Calculated properties

formula & symmetry & case & method & remark & result & measured \\
\hline
Cd5ZnSTe5 & P3m1 & - & DFT (PBEsol) & without LO-TO splitting & ω$_{max}$(Γ) 271 1/cm & - \\
MgHg2Pb2S5 & Imm2 & - & PET-OMAD-S (machine-learned potential) & without LO-TO splitting & ω$_{max}$(Γ) 343 1/cm & - \\
SrMg2As2 & P-3m1 & - & DFT (PBEsol) & - & computed band gap E$_{g}$ 1.23 eV & - \\
Ag2HfCl6 & R-3 & - & AM05 & - & E$_{f}$ -1.15 eV/atom & - \\
KLiI2 & Cmcm & - & DFT-LDA & - & E$_{f}$ -1.69 eV/atom & - \\
Sc6SiGeC2 & Fm-3m & - & DFT-LDA & doubtful: it includes the strain energy of another functional's geometry & E$_{mix}$ (ref. Sc$_{3}$SiC and Sc$_{3}$GeC, both Pm$\bar{3}$m) 0.006 meV atom⁻¹ & - \\
rhombohedral Ga$_{4}$InPAs$_{4}$ & R3m, rhombohedral & at a pressure of 2 GPa & HSE06 hybrid DFT & - & computed lowest direct bandgap 1.072 eV & - \\
zinc blende aluminium phosphide & F$\bar{4}$3m, cubic & uniaxial [110] strain of +1% & rSCAN & - & strain energy 0.824 meV atom⁻¹; uniaxial tensile stress (negative in compression) 1.343 GPa & - \\
trigonal Ni$_{2}$TaP$_{2}$ & P$\bar{3}$m1, trigonal & - & PBEsol+DMFT & - & largest lasting magnetic moment of any d shell in the paramagnetic regime 0.057 Bohr magnetons; highest instantaneous on-site magnetic moment of the d electrons 0.980 Bohr magnetons; m*/m$_{band}$ 1.152 & - \\
FePd5 & P-62m & - & r2SCAN meta-GGA & doubtful: two programs disagree under PBEsol & total magnetic moment per atom 0.82 μB/atom & - \\
rhombohedral GaBiF$_{6}$ & R$\bar{3}$, rhombohedral & (11$\bar{2}$0) in-plane biaxial strain of +0.5% & HSE06 hybrid DFT & - & softest optical mode frequency at q = 0 (negative if unstable) 70.12 1/cm & - \\
CuAu2Zn & P4mm & - & r2SCAN meta-GGA & - & calculated density 14.36 g/cm³; avg. NN distance r$_{NN}$ 2.620 Å; a-axis lattice constant 3.161 Å; c-axis lattice parameter 6.051 Å; mean distance between the copper site and the 12 closest atoms 2.762 Å & - \\
TaAg2 & Cmcm & - & DFT (PBEsol) & - & calculated density 13.06 g/cm³; avg. NN distance r$_{NN}$ 2.814 Å; a-axis lattice constant 8.494 Å; cell parameter along the b axis 5.050 Å; c-axis lattice parameter 4.703 Å; average distance from Ag to its 10 nearest neighbors 2.869 Å & - \\
GaAlInB2N5 & Cm & -2.4% biaxial strain in the (001) plane, other dimensions held & r2SCAN meta-GGA & - & static relative permittivity 12.3 & - \\
B2Al2PAs3 & Cm & - & N12-SX & - & computed band gap E$_{g}$ 1.21 eV & - \\
L12 Al$_{3}$Mg & - & lattice fixed to that of MgGa$_{3}$ & DFT (PBEsol) & - & mean density of states in a window of roughly ±0.2 eV centred on E$_{F}$ 0.349 states/eV per atom; free-carrier plasma energy averaged over all directions 9.623 eV; directionally averaged resistivity–mean free path product 7.105 10⁻¹⁶ Ω m² & - \\
triclinic CuSrLiClF$_{5}$ & P1, triclinic & - & TM & doubtful: it includes the strain energy of another functional's geometry & E$_{mix}$ (ref. LiSrCuF$_{6}$ and LiSrCuCl$_{6}$, both P312) -5.310 meV atom⁻¹ & - \\
hexagonal AlAu & P6$_{3}$/mmc, hexagonal & - & r2SCAN meta-GGA & - & calculated density 10.14 g/cm³; avg. NN distance r$_{NN}$ 2.644 Å; a-axis lattice constant 3.876 Å; c-axis lattice parameter 5.635 Å; mean distance between the aluminum site and the 6 closest atoms 2.644 Å & AlAu (distorted MnP (B31) type, P21/m): density = 11 g/cm³ (X-ray density, Guinier X-ray diffraction) \\
trigonal Zr$_{3}$S$_{5}$Te & P3m1, trigonal & - & revTPSS & doubtful: it includes the strain energy of another functional's geometry & E$_{f}$ -1.47 eV/atom & - \\
tetragonal Cd$_{5}$STe$_{4}$ & I$\bar{4}$, tetragonal & +2.25% shear, axes [001] and [110] & Stillinger-Weber (force field) & without LO-TO splitting & ω$_{max}$(Γ) 335 1/cm & - \\
InAuI2 & C2/m & - & HSE06 hybrid DFT & - & computed band gap E$_{g}$ 1.26 eV & - \\
orthorhombic WNb$_{2}$Si$_{6}$ & C222, orthorhombic & - & OFR2 & - & mean density of states in a window of roughly ±0.2 eV centred on E$_{F}$ 0.295 states/eV per atom & - \\
IrAsTe & Pmn21 & -1% biaxial strain in the (100) plane & SevenNet-0 (machine-learned potential) & - & softest optical mode frequency at q = 0 (negative if unstable) 47.44 1/cm & - \\
K4H2ClBr & P2/m & - & PET-OMat-S (machine-learned potential) & - & G$_{H}$ 7.89 GPa; Young's modulus (Voigt–Reuss–Hill average) 19.68 GPa; VRH Poisson's ratio 0.247; longitudinal acoustic velocity (polycrystalline average) 3.491 km s⁻¹; polycrystalline transverse sound velocity 2.022 km s⁻¹; Debye temperature from elastic constants 216.4 K & - \\